Calculated properties

When ZnYPS (No. 166) is calculated with r²SCAN+D3(BJ)-ATM, the volume per atom is 22 Å3/atom. When a (010)-oriented surface of aluminum oxide (No. 14) (12.0 Å film) is calculated with SevenNet-0 (machine-learned potential), the surface energy σ is 1.1 J/m². As measured, Al2O3 (phase not stated) has a mean surface energy of 0.905 J/m² (face). We ran r2SCAN on Al₂PdPtCa (No. 129) and found that its lattice constant a is 4.335 Å and its c-axis length is 9.982 Å. We ran BEEF-vdW on Ti substituting for Sb (site 2 of 3) in hexagonal Sb2Te (P-3m1) (1 in 24) and found that its electronic density of states near the Fermi level (within about 0.4 eV) is 0.261 states/eV per atom, its spin polarisation in the vicinity of the Fermi level is 34.23 %, its cell spin magnetic moment is 1.044 μB and its highest spin moment of any atom is 0.953 μB.